First-principles data

- FeRuSrO₆ [#149], Fe-site Os, 1 of 6 replaced: GGA-PBEsol (remark: doubtful: a reported test of magnetic order or of stability may not show what is said of it) net spin magnetization integrated over the cell 0.191 μ_B
- L12 Cu₃Au: HISS average DOS within approximately ±0.4 eV of the Fermi level 0.205 states/eV per atom
- TiZr₂N₂(010) surface [#12], 6.9-Å-thick slab: GGA-PBEsol calculated bandgap energy 0.00 eV
- BiAuAs [#198], neutral antisite Au on the Bi sublattice, 24-atom supercell, referenced to the pure elements: HSE (remark: doubtful: it includes the strain energy of another functional's geometry) E_form 1.01 eV
- NiPtCoSi₃(112̄0) surface [#160], 3.7-Å-thick slab: r²SCAN mean nearest-neighbor separation 2.231 Å, min. internuclear distance 2.168 Å
- Bi₄Ti(001) surface [#15], 9.0-Å-thick slab: GGA-PBEsol work function φ 4.17 eV
- PbCa₇O₄Po₄ [#121]: DFT-LDA electron effective mass 0.37 m_0
- SnPt₉Mg₂ [#123], neutral Pt vacancy (site 3 of 4), periodic cell with 24 atoms: DFT-LDA average DOS within approximately ±0.4 eV of the Fermi level 0.718 states/eV per atom
- Zn₂CdMg₃O₆ [#21], neutral antisite Cd on the Zn sublattice, periodic cell with 24 atoms: HSE calculated largest energy gap near the Fermi level 3.029 eV, calculated energy gap between occupied and unoccupied states 3.029 eV
- Sc3GaO6 [R-3], Zn substituting for Ga (site 1 of 2), 1 in 4: r²SCAN net spin magnetization integrated over the cell 1 μ_B, maximum local spin moment 0.152 μ_B
- BaZnGa [P-6m2], neutral Ga interstitial, 24-atom cell: SCAN+rVV10 average DOS within approximately ±0.4 eV of the Fermi level 0.687 states/eV per atom
- AlCoTa₄ [#124]: DFT-LDA average DOS within approximately ±0.4 eV of the Fermi level 0.891 states/eV per atom